DFT results

crystal  system  method  remark  result
amorphous HfO2 with 6.7 OH/nm²  reaction HfCl4 → HfCl3* + Cl* at a full inhibitor layer of benzotriazole (bound by benzotriazole + OH* → C6H4N3* + H2O; 4.2 per nm²), less one molecule per cell,, surface cell area 1.19 nm², p = 10 Pa  transition-state theory on HSE06-D3(BJ)//r²SCAN+rVV10  not checked against measurements; from a constrained structure, not a true saddle; one patch of a glass that a learned potential made; other bonds change too; the product can fall back, so it assumes a further step that takes 1 s; the top may be a constrained point on the way into the layer; with estimated vibrations  lg(r_net / s⁻¹) per site, competing pathways excluded, T = 150 °C 2.5; lg(r_net / s⁻¹) per site, competing pathways excluded, T = 250 °C -0.3; lg(r_net / s⁻¹) per site, competing pathways excluded, T = 350 °C -2.4
pristine (100) surface of TiN  tris(methylcyclopentadienyl)yttrium adsorbed, 1.16 nm² supercell  transition-state theory on optB88-vdW//r²SCAN+rVV10  not checked against measurements  E_a(molecular desorption, 250 °C) in the Arrhenius rate law 1.08 eV; log10 of the rate coefficient for molecular desorption in s⁻¹ at 150 °C 5.1; log10 of the rate coefficient for molecular desorption in s⁻¹ at 250 °C 7.6; log10 of the rate coefficient for molecular desorption in s⁻¹ at 350 °C 9.2; log10 of the rate coefficient for molecular desorption in s⁻¹ at 450 °C 10.4
bare W(110) slab  reaction MoCl5 → MoCl5* (between the inhibitors) at a full inhibitor layer of FC6H4NH2 (bound by FC6H4NH2 → C6H5NF* + ½ H2; 2.7 per nm²), 1.48 nm² supercell  r²SCAN+rVV10  not checked against measurements; the inhibitors move aside, over an unknown barrier  reaction energy before product desorption, relative to the separated reactants -3.15 eV
dried a-SiO2 with strained, exposed Si sites and 1.4 free OH/nm²  reaction Ru(EtCp)2 → RuC14H17* + H* (Ru(EtCp)2 = bis(ethylcyclopentadienyl)ruthenium) at a full inhibitor layer of butanethiol (bound by BuSH → C4H9S* + H*; 0.7 per nm²), surface cell area 1.45 nm², p = 10 Pa  transition-state theory on optB88-vdW//r²SCAN+rVV10  not checked against measurements; from a constrained structure, not a true saddle; one patch of a glass that a learned potential made; the product can fall back, so it assumes a further step that takes 1 s; the slab has a lower form; with estimated vibrations  lg(r_net / s⁻¹) per site, competing pathways excluded, T = 150 °C -16.5; lg(r_net / s⁻¹) per site, competing pathways excluded, T = 250 °C -16.5; lg(r_net / s⁻¹) per site, competing pathways excluded, T = 350 °C -16.4
bare Cu(111) slab  bis(diethylamino)silane adsorbed on a full inhibitor layer of butanethiol (bound by BuSH → C4H9S* + ½ H2; 6.1 per nm²), less one molecule per cell,, surface cell area 1.48 nm², p = 10 Pa  transition-state theory on r²SCAN+rVV10  not checked against measurements; with estimated vibrations  log10 θ_eq of the intact molecule at 250 °C, neglecting reactions -9.3
amorphous Si3N4 with 4.3 NH2 and 4.3 NH per nm²  reaction Ru(cymene)(chd) → Ru(cymene)* + chd (Ru(cymene)(chd) = (1,3-cyclohexadiene)(p-cymene)ruthenium), 1.16 nm² cell, gas at 10 Pa  transition-state theory on optB88-vdW//r²SCAN+rVV10  r2SCAN+rVV10 missed its lab check on sticking probabilities; a lower path may exist; its edge-sharing tetrahedra may be unusually reactive; one patch of a glass that a learned potential made; the slab has a lower form  log10 k_fwd (k_fwd in s⁻¹, adsorbed reactant) at 250 °C -14.0
bare Ru(0001) slab  tetrakis(dimethylamido)hafnium adsorbed on a full inhibitor layer of diethyl disulfide (bound by Et2S2 → 2 C2H5S*; 2.5 per nm²), less one molecule per cell,, 1.57 nm² supercell  r²SCAN+rVV10  not checked against measurements  non-dissociative adsorption energy (negative if bound) -1.42 eV